Computed values

SrMgCdSn$_2$ (F222)
functional: DFT-PBEsol
DOS within ~0.4 eV of E$_F$: 0.384 states/eV per atom
largest normal-mode wavenumber at the simulation cell's Brillouin-zone center: 215.2 cm^-1

NbB$_4$ (C2/m)
functional: DFT (LDA)
DOS within ~0.4 eV of E$_F$: 0.279 states/eV per atom

NbMo$_2$AlC$_2$ (P6$_3$/mmc)
functional: DFT-r2SCAN
DOS within ~0.4 eV of E$_F$: 0.504 states/eV per atom

Ti$_3$TaC$_2$ (R$\bar{3}$m)
functional: DFT-r2SCAN
DOS within ~0.4 eV of E$_F$: 0.655 states/eV per atom

Ge$_2$Si$_3$C$_2$ (R3m)
functional: r2SCAN+SOC
DOS within ~0.4 eV of E$_F$: 0.124 states/eV per atom

SrLa$_3$Al$_8$ (P3m1)
functional: r2SCAN+SOC
DOS within ~0.4 eV of E$_F$: 0.564 states/eV per atom

Ta4C3O (Pm-3m)
functional: DFT (LDA)
DOS within ~0.4 eV of E$_F$: 0.398 states/eV per atom

L12 CrPd$_3$, -1.5% uniaxial strain along [001]
functional: DFT (LDA)
DOS within ~0.4 eV of E$_F$: 1.128 states/eV per atom
max. atomic spin moment m$_s$: 2.701 Bohr magnetons
ΔE vs. the undeformed cell: 1.390 meV atom⁻¹
σ (uniaxial, tension positive): -2.194 GPa